{"formula": "initially bare Ru(0001), after adsorbing 4.0 Cl per nm²", "case": "reaction Cl(g) → Cl(surface), 0.76 nm² cell", "xc": "r2SCAN+rVV10", "remark": "this method missed its lab check", "cumulative average reaction energy up to this coverage, starting from zero [eV]": -4.14}
{"formula": "β-Si3N4(0001) with 6.0 NH2 and 6.0 NH per nm², after replacing 4.0 NH2 per nm² by Br", "case": "reaction NH2(surface) + 1/2 Br2(g) → Br(surface) + 1/2 N2(g) + H2(g), 1.50 nm² cell", "xc": "r2SCAN+rVV10", "remark": "not checked against measurements", "cumulative average reaction energy up to this coverage, starting from zero [eV]": 0.11}
{"formula": "N/RuAl(110) with 12.0 N atoms nm⁻² adsorbed on the originally clean surface", "case": "reaction 1/2 N2(g) → N(surface), 1.00 nm² cell", "xc": "RPBE//r2SCAN+rVV10", "remark": "r2SCAN+rVV10 missed its lab check; a rebuilt layer, which a real surface needn't reach; r2SCAN+rVV10's magnetism here may be an artefact", "cumulative average reaction energy up to this coverage, starting from zero [eV]": 0.08, "ΔEr averaged over the coverage interval starting at 8.0 nm⁻² and ending at this coverage [eV]": 0.05}
{"formula": "rearranged form of bare monoclinic HfO2(001), after replacing 2.8 O per nm² by 2 Cl each", "case": "reaction O(surface) + 2 HCl(g) → 2 Cl(surface) + H2O(g), 1.05 nm² cell", "xc": "HSE06//r2SCAN+rVV10", "remark": "not checked against measurements; a rebuilt layer, which a real surface needn't reach", "cumulative average reaction energy up to this coverage, starting from zero [eV]": -1.64, "ΔEr averaged over the coverage interval starting at 0.9 nm⁻² and ending at this coverage [eV]": -1.17}
{"formula": "Cl-covered Pt(110) at a coverage of 9.2 Cl atoms/nm², starting from the clean surface", "case": "reaction 1/2 Cl2(g) → Cl(surface), 0.87 nm² cell", "xc": "r2SCAN+rVV10", "remark": "this method missed its lab check; its electronic state is in doubt; r2SCAN+rVV10's magnetism here may be an artefact", "cumulative average reaction energy up to this coverage, starting from zero [eV]": -1.73, "ΔEr averaged over the coverage interval starting at 6.9 nm⁻² and ending at this coverage [eV]": -1.15}
{"formula": "rearranged OH-bearing amorphous SiO₂ surface at an adsorbed HCl coverage of 4.1 nm⁻²", "case": "reaction HCl(g) → HCl(surface, split or whole), 1.45 nm² cell", "xc": "HSE06//r2SCAN+rVV10", "remark": "not checked against measurements; a rebuilt layer, which a real surface needn't reach; one patch of a glass that a learned potential made", "cumulative average reaction energy up to this coverage, starting from zero [eV]": -0.35, "ΔEr averaged over the coverage interval starting at 2.8 nm⁻² and ending at this coverage [eV]": -0.29}
{"formula": "initially bare MgO(100), after adsorbing 17.0 HF per nm²", "case": "reaction HF(g) → HF(surface, split or whole), 1.41 nm² cell", "xc": "RPBE//r2SCAN+rVV10", "remark": "not checked against measurements; a rebuilt layer, which a real surface needn't reach", "cumulative average reaction energy up to this coverage, starting from zero [eV]": -1.26, "ΔEr averaged over the coverage interval starting at 11.4 nm⁻² and ending at this coverage [eV]": -1.10}
{"formula": "hydroxylated anatase TiO₂(001), with 4.7 terminal OH per nm², after replacing 4.7 OH per nm² by Br", "case": "reaction OH(surface) + HBr(g) → Br(surface) + H2O(g), 1.28 nm² cell", "xc": "r2SCAN+rVV10", "remark": "not checked against measurements", "cumulative average reaction energy up to this coverage, starting from zero [eV]": -0.09, "ΔEr averaged over the coverage interval starting at 3.1 nm⁻² and ending at this coverage [eV]": -0.07}
{"formula": "wurtzite ZnO(101̄0) (initially clean) at a coverage of 3.0 HBr/nm²", "case": "reaction HBr(g) → HBr(surface, split or whole), 1.34 nm² cell", "xc": "rev-vdW-DF2//r2SCAN+rVV10", "remark": "not checked against measurements", "cumulative average reaction energy up to this coverage, starting from zero [eV]": -2.30, "ΔEr averaged over the coverage interval starting at 1.5 nm⁻² and ending at this coverage [eV]": -2.29}
{"formula": "4H-SiC(0001), with one H on each top Si atom, after adsorbing 4.1 HF per nm²", "case": "reaction HF(g) → HF(surface, split or whole), 0.98 nm² cell", "xc": "HSE06//r2SCAN+rVV10", "remark": "r2SCAN+rVV10 missed its lab check on metals; a rebuilt layer, which a real surface needn't reach; on the hexagonally stacked one of this polytype's two terraces", "cumulative average reaction energy up to this coverage, starting from zero [eV]": -0.87, "ΔEr averaged over the coverage interval starting at 3.1 nm⁻² and ending at this coverage [eV]": -0.96}
{"formula": "initially bare Al(110), after adsorbing 4.4 O per nm²", "case": "reaction O(g) → O(surface), 0.90 nm² cell", "xc": "RPBE//r2SCAN+rVV10", "remark": "r2SCAN+rVV10 missed its lab check; a rebuilt layer, which a real surface needn't reach", "cumulative average reaction energy up to this coverage, starting from zero [eV]": -6.84}
{"formula": "formerly bare TiN(100) after exchanging 5.6 N per nm² for O at 2 O per N", "case": "reaction N(surface) + 2 H2O(g) → 2 O(surface) + NH3(g) + 1/2 H2(g), 0.71 nm² cell", "xc": "r2SCAN+rVV10", "remark": "not checked against measurements; a rebuilt layer, which a real surface needn't reach", "cumulative average reaction energy up to this coverage, starting from zero [eV]": -2.20, "ΔEr averaged over the coverage interval starting at 2.8 nm⁻² and ending at this coverage [eV]": -2.80}
{"formula": "F/InP(110) with 20.4 F atoms nm⁻² adsorbed on the originally clean surface", "case": "reaction 1/2 F2(g) → F(surface), 1.47 nm² cell", "xc": "RPBE//r2SCAN+rVV10", "remark": "r2SCAN+rVV10 missed its lab check on metals; a rebuilt layer, which a real surface needn't reach", "cumulative average reaction energy up to this coverage, starting from zero [eV]": -3.01, "ΔEr averaged over the coverage interval starting at 16.3 nm⁻² and ending at this coverage [eV]": -2.91}
{"formula": "initially bare bixbyite In2O3(111), after adsorbing 20.3 H per nm²", "case": "reaction 1/2 H2(g) → H(surface), 1.78 nm² cell", "xc": "r2SCAN+rVV10", "remark": "not checked against measurements; a rebuilt layer, which a real surface needn't reach; electrons probably enter the slab's conduction band, so it's sensitive to the cell and method", "cumulative average reaction energy up to this coverage, starting from zero [eV]": -0.07, "ΔEr averaged over the coverage interval starting at 13.5 nm⁻² and ending at this coverage [eV]": 0.08}
{"formula": "Br-covered Cu(111) at a coverage of 4.6 Br atoms/nm², starting from the clean surface", "case": "reaction HBr(g) → Br(surface) + 1/2 H2(g), 0.66 nm² cell", "xc": "r2SCAN+rVV10", "remark": "this method missed its lab check", "cumulative average reaction energy up to this coverage, starting from zero [eV]": -1.69}
{"formula": "initially bare m-ZrO₂(1̄11) after adsorption of 10.5 HBr/nm²", "case": "reaction HBr(g) → HBr(surface, split or whole), 1.33 nm² cell", "xc": "(RPA+rSE)@PBEsol//r2SCAN+rVV10", "remark": "not checked against measurements; a rebuilt layer, which a real surface needn't reach; rSE may overbind here", "cumulative average reaction energy up to this coverage, starting from zero [eV]": -0.87}